Simulation summary

an O vacancy in a stack of amorphous HfO2 between TiN(001) electrodes, 2.2 Å from the electrode's outer plane at interface 2, at a site bonded to 3 Hf + 1 Ti, 8.6×10¹³ per cm²
functional: r²SCAN
remark: one site in one model; the defect moves or rebonds away from this site
number of electrons the electrode gains from the defect, from Bader analysis: 1.08
shortest Hf-Ti distance across the vacancy: 3.03 Å

H on the O site of an amorphous Al2O3 film stacked between Mo(110) electrodes, site coordinated to 1 Al and 3 Mo, 0.9 Å from the electrode's surface plane at interface 1, 8.9×10¹³ cm⁻²
functional: PBEsol
remark: one site in one model; the defect moves or rebonds away from this site
number of electrons the electrode gains from the defect, from Bader analysis: 0.52
net Bader charge of the H atom: -0.47 e